Calculated properties

formula & symmetry & lab value & method & result \\
\hline
ThNI & P4/nmm & - & r2SCAN+D4 & m*_DOS,e 1.17 m0; smallest splitting between the lowest and next conduction bands near the conduction band minimum 0.61 eV; electron effective mass in the lightest direction 0.58 m0; electron effective mass in the heaviest direction 9.19 m0; energy separation to the next conduction band at the CBM 0.70 eV; DOS effective mass m_d* for holes 5.86 m0 \\
half-Heusler MgLiSb & - & - & DFT-r2SCAN & m*_DOS,e 0.86 m0; electron effective mass in the lightest direction 0.39 m0; electron effective mass in the heaviest direction 0.39 m0; energy separation to the next conduction band at the CBM 1.15 eV; DOS effective mass m_d* for holes 3.38 m0; effective hole mass m_h* along the direction of smallest mass 0.41 m0 \\
PbSb2S4 & R-3m, No. 166 & - & r2SCAN+rVV10 & m*_DOS,e 0.56 m0; electron effective mass in the lightest direction 0.18 m0; electron effective mass in the heaviest direction 30.2 m0; energy separation to the next conduction band at the CBM 0.97 eV; DOS effective mass m_d* for holes 1.04 m0; effective hole mass m_h* along the direction of smallest mass 0.75 m0 \\
ZnBe3I4Br4 & C2 & - & r2SCAN+rVV10 & m*_DOS,e 1.81 m0; electron effective mass in the lightest direction 0.93 m0; electron effective mass in the heaviest direction 4.17 m0; energy separation to the next conduction band at the CBM 1.38 eV; DOS effective mass m_d* for holes 7.20 m0; effective hole mass m_h* along the direction of smallest mass 2.05 m0 \\
CdMg2P2 & P-3m1, No. 164 & - & DFT-r2SCAN & m*_DOS,e 0.55 m0; electron effective mass in the lightest direction 0.23 m0; electron effective mass in the heaviest direction 0.37 m0; energy separation to the next conduction band at the CBM 3.99 eV; DOS effective mass m_d* for holes 2.56 m0; effective hole mass m_h* along the direction of smallest mass 0.25 m0 \\
BiLiO2 & Ibam, No. 72 & - & DFT-r2SCAN & m*_DOS,e 1.74 m0; electron effective mass in the lightest direction 0.19 m0; electron effective mass in the heaviest direction 18.48 m0; energy separation to the next conduction band at the CBM 0.08 eV; DOS effective mass m_d* for holes 5.83 m0; effective hole mass m_h* along the direction of smallest mass 0.61 m0 \\
CdI2-type tin diselenide & - & electron mass = 0.4 m_e (single crystal, effective mass, n-type, uncertainty 0.2) & r2SCAN+rVV10 & m*_DOS,e 1.26 m0; electron effective mass in the lightest direction 0.31 m0; electron effective mass in the heaviest direction 0.49 m0; energy separation to the next conduction band at the CBM 3.75 eV; DOS effective mass m_d* for holes 4.92 m0; effective hole mass m_h* along the direction of smallest mass 0.65 m0 \\
NaTlBi2S4 & C2/m & - & r2SCAN+rVV10 & m*_DOS,e 0.28 m0; electron effective mass in the lightest direction 0.17 m0; electron effective mass in the heaviest direction 0.67 m0; energy separation to the next conduction band at the CBM 1.32 eV; DOS effective mass m_d* for holes 0.57 m0; effective hole mass m_h* along the direction of smallest mass 0.34 m0 \\
Cd4KSbP2 & R-3m, No. 166 & - & r2SCAN+rVV10 & m*_DOS,e 0.11 m0; electron effective mass in the lightest direction 0.09 m0; electron effective mass in the heaviest direction 0.29 m0; energy separation to the next conduction band at the CBM 0.45 eV; DOS effective mass m_d* for holes 1.15 m0; effective hole mass m_h* along the direction of smallest mass 0.30 m0 \\
barium oxide & P6_3/mmc, No. 194 & BaO (phase not stated): electron mass = 0.86 m_e (500 to 700 K, polaron, Hall mobility) & DFT-r2SCAN & m*_DOS,e 1.41 m0; electron effective mass in the lightest direction 0.58 m0; electron effective mass in the heaviest direction 0.65 m0; energy separation to the next conduction band at the CBM 0.99 eV; DOS effective mass m_d* for holes 3.06 m0; effective hole mass m_h* along the direction of smallest mass 1.37 m0 \\
FeCoLa2O6 & C2/m, No. 12 & - & r2SCAN+U & m*_DOS,e 1.18 m0; smallest splitting between the lowest and next conduction bands near the conduction band minimum 0.08 eV; electron effective mass in the lightest direction 0.69 m0; electron effective mass in the heaviest direction 1.89 m0; energy separation to the next conduction band at the CBM 0.15 eV; DOS effective mass m_d* for holes 1.43 m0 \\
bismuth chloride & Immm, No. 71 & - & r2SCAN+D4 & m*_DOS,e 1.74 m0; smallest splitting between the lowest and next conduction bands near the conduction band minimum 1.82 eV; electron effective mass in the lightest direction 0.08 m0; energy separation to the next conduction band at the CBM 2.00 eV; DOS effective mass m_d* for holes 3.82 m0; minimum splitting between the top two valence bands near the VBM 0.74 eV \\
In2Te3 & Cc & In2Te3 (F-43m): electron mass = 0.7 m_e (300 K); In2Te3 (α (ordered, low-temperature), F-43m): hole mass = 1.1 m_e (approximate, from transport in intrinsic region) & r2SCAN+rVV10 & m*_DOS,e 0.14 m0; electron effective mass in the lightest direction 0.12 m0; electron effective mass in the heaviest direction 0.17 m0; energy separation to the next conduction band at the CBM 0.15 eV; DOS effective mass m_d* for holes 0.92 m0; effective hole mass m_h* along the direction of smallest mass 0.26 m0 \\
ZrGeTe4 & Cmc21 & - & r2SCAN+D4 & m*_DOS,e 0.70 m0; smallest splitting between the lowest and next conduction bands near the conduction band minimum 0.00 eV; electron effective mass in the lightest direction 0.34 m0; electron effective mass in the heaviest direction 0.55 m0; energy separation to the next conduction band at the CBM 0.00 eV; DOS effective mass m_d* for holes 0.53 m0 \\
In2LiSbSe2 & I-4m2, No. 119 & - & r2SCAN+rVV10 & m*_DOS,e 0.09 m0; electron effective mass in the lightest direction 0.09 m0; electron effective mass in the heaviest direction 0.11 m0; energy separation to the next conduction band at the CBM 2.33 eV; DOS effective mass m_d* for holes 1.53 m0; effective hole mass m_h* along the direction of smallest mass 0.36 m0 \\
AlTlO2 & I-42d, No. 122 & - & DFT-r2SCAN & m*_DOS,e 1.57 m0; electron effective mass in the lightest direction 0.50 m0; electron effective mass in the heaviest direction 1.02 m0; energy separation to the next conduction band at the CBM 1.39 eV; DOS effective mass m_d* for holes 4.74 m0; effective hole mass m_h* along the direction of smallest mass 1.26 m0 \\
In2Cd3Te5Cl2 & Pmma, No. 51 & - & r2SCAN+rVV10 & m*_DOS,e 0.18 m0; electron effective mass in the lightest direction 0.14 m0; electron effective mass in the heaviest direction 0.22 m0; energy separation to the next conduction band at the CBM 0.50 eV; DOS effective mass m_d* for holes 1.06 m0; effective hole mass m_h* along the direction of smallest mass 0.23 m0 \\
LuCl3 & P63/mmc & - & r2SCAN+D4 & m*_DOS,e 0.97 m0; smallest splitting between the lowest and next conduction bands near the conduction band minimum 0.36 eV; electron effective mass in the lightest direction 0.40 m0; electron effective mass in the heaviest direction 1.62 m0; energy separation to the next conduction band at the CBM 0.50 eV; DOS effective mass m_d* for holes 3.46 m0 \\
CuGeSiP3 & Cc & - & r2SCAN+rVV10 & m*_DOS,e 0.35 m0; electron effective mass in the lightest direction 0.16 m0; electron effective mass in the heaviest direction 0.30 m0; energy separation to the next conduction band at the CBM 0.58 eV; DOS effective mass m_d* for holes 0.55 m0; effective hole mass m_h* along the direction of smallest mass 0.14 m0 \\
Mn3GeS4 & I4/mmm, No. 139 & - & r2SCAN+rVV10 & m*_DOS,e 0.54 m0; electron effective mass in the lightest direction 0.29 m0; electron effective mass in the heaviest direction 1.40 m0; energy separation to the next conduction band at the CBM 0.10 eV; DOS effective mass m_d* for holes 0.41 m0; effective hole mass m_h* along the direction of smallest mass 0.11 m0 \\
CrBaTe2 & Cmcm, No. 63 & - & r2SCAN+rVV10 & m*_DOS,e 0.64 m0; electron effective mass in the lightest direction 0.40 m0; electron effective mass in the heaviest direction 1.58 m0; energy separation to the next conduction band at the CBM 0.54 eV; DOS effective mass m_d* for holes 1.05 m0; effective hole mass m_h* along the direction of smallest mass 0.37 m0 \\
CZTS & I-4, No. 82 & - & r2SCAN+rVV10 & m*_DOS,e 0.13 m0; electron effective mass in the lightest direction 0.14 m0; electron effective mass in the heaviest direction 0.14 m0; energy separation to the next conduction band at the CBM 1.60 eV; DOS effective mass m_d* for holes 1.09 m0; effective hole mass m_h* along the direction of smallest mass 0.75 m0 \\
orthorhombic distrontium germanide & Pnma, No. 62 & - & r2SCAN+rVV10 & m*_DOS,e 0.35 m0; electron effective mass in the lightest direction 0.14 m0; electron effective mass in the heaviest direction 0.62 m0; energy separation to the next conduction band at the CBM 0.37 eV; DOS effective mass m_d* for holes 1.75 m0; effective hole mass m_h* along the direction of smallest mass 0.42 m0 \\
HgCuSeCl & Pmc2_1, No. 26 & - & r2SCAN+D4 & m*_DOS,e 0.37 m0; smallest splitting between the lowest and next conduction bands near the conduction band minimum 0.45 eV; electron effective mass in the lightest direction 0.31 m0; electron effective mass in the heaviest direction 0.62 m0; energy separation to the next conduction band at the CBM 0.54 eV; DOS effective mass m_d* for holes 1.94 m0 \\
CrTbSe3 & Pnma, No. 62 & - & DFT-r2SCAN & m*_DOS,e 1.62 m0; electron effective mass in the lightest direction 0.72 m0; electron effective mass in the heaviest direction 2.62 m0; energy separation to the next conduction band at the CBM 0.53 eV; DOS effective mass m_d* for holes 0.69 m0; effective hole mass m_h* along the direction of smallest mass 0.36 m0 \\
TlAsS4 & Pnc2, No. 30 & - & DFT-r2SCAN & m*_DOS,e 0.81 m0; smallest principal electron effective mass from r2SCAN 0.26 m0; electron effective mass in the heaviest direction 0.41 m0; energy separation to the next conduction band at the CBM 0.53 eV; DOS effective mass m_d* for holes 1.06 m0; effective hole mass m_h* along the direction of smallest mass 0.26 m0 \\
Ba4Sb2O & I4mm, No. 107 & - & DFT-r2SCAN & m*_DOS,e 0.31 m0; electron effective mass in the lightest direction 0.20 m0; electron effective mass in the heaviest direction 0.88 m0; energy separation to the next conduction band at the CBM 0.40 eV; DOS effective mass m_d* for holes 0.95 m0; effective hole mass m_h* along the direction of smallest mass 0.27 m0 \\
SnSrN2 & R-3m, No. 166 & - & DFT-r2SCAN & m*_DOS,e 0.17 m0; electron effective mass in the lightest direction 0.17 m0; electron effective mass in the heaviest direction 0.18 m0; energy separation to the next conduction band at the CBM 2.57 eV; DOS effective mass m_d* for holes 1.47 m0; effective hole mass m_h* along the direction of smallest mass 0.38 m0 \\
GaGe2Te & R3m, No. 160 & - & r2SCAN+D4 & m*_DOS,e 0.36 m0; smallest splitting between the lowest and next conduction bands near the conduction band minimum 0.36 eV; electron effective mass in the lightest direction 0.08 m0; electron effective mass in the heaviest direction 22.81 m0; energy separation to the next conduction band at the CBM 0.75 eV; DOS effective mass m_d* for holes 0.49 m0 \\
BiSbIBr & C2/m, No. 12 & - & r2SCAN+rVV10 & m*_DOS,e 0.41 m0; electron effective mass in the lightest direction 0.14 m0; electron effective mass in the heaviest direction 2.04 m0; energy separation to the next conduction band at the CBM 0.75 eV; DOS effective mass m_d* for holes 1.16 m0; effective hole mass m_h* along the direction of smallest mass 0.38 m0 \\
Tl3VO4 & Imm2 & - & DFT-r2SCAN & m*_DOS,e 3.19 m0; electron effective mass in the lightest direction 0.64 m0; electron effective mass in the heaviest direction 6.53 m0; energy separation to the next conduction band at the CBM 0.76 eV; DOS effective mass m_d* for holes 1.70 m0; effective hole mass m_h* along the direction of smallest mass 0.61 m0 \\
PtK2S2 & Immm, No. 71 & - & r2SCAN+rVV10 & m*_DOS,e 3.22 m0; electron effective mass in the lightest direction 0.36 m0; electron effective mass in the heaviest direction 28.06 m0; energy separation to the next conduction band at the CBM 2.47 eV; DOS effective mass m_d* for holes 5.44 m0; effective hole mass m_h* along the direction of smallest mass 0.82 m0 \\